orthorhombic Cu5Al3(010) surface in Cmmm / r²SCAN / surface energy: 1.44 J/m2